DFT results

[PBEsol] GaMnCu2Se4 (I-42m), neutral vacant Mn site, 32-atom supercell, elemental reference states: formation energy E_f = 1.62 eV
[SevenNet-l3i5 (machine-learned potential)] Cu2Sc2Sr3O5Se2 (I4/mmm), neutral vacant O site (4-fold site), 28-atom supercell, elemental reference states: formation energy E_f = 6.11 eV
[rVV10] Sn2Sb2Se5 (P-3m1), neutral vacant Sb site, 36-atom supercell, elemental reference states: formation energy E_f = 1.54 eV
[PBEsol] SnZrS2Se2 (Cm), neutral S-on-Sn antisite, 24-atom supercell, elemental reference states: formation energy E_f = 2.13 eV
[HSE06] Al4Mo11Nb (I-42m), neutral Nb-on-Mo antisite (site 3 of 3), 32-atom supercell, elemental reference states (remark: doubtful: it includes the strain energy of another functional's geometry): formation energy E_f = -0.31 eV
[mBEEF] AgRhMg5 (P4/mmm), neutral vacant Mg site (11-fold site), 28-atom supercell, elemental reference states (remark: doubtful: it includes the strain energy of another functional's geometry): formation energy E_f = 0.60 eV
[HSE06] MoW3SSe7 (Pm), neutral vacant Se site (site 2 of 7), 24-atom supercell, elemental reference states (remark: doubtful: it includes the strain energy of another functional's geometry): formation energy E_f = 3.26 eV
[LDA] ordered Sn0.0625Si0.9375 (P3m1), neutral interstitial Si, 64-site supercell, μ_Si at the Si-rich limit (remark: doubtful: it includes the strain energy of another functional's geometry): formation energy E_f = 1.78 eV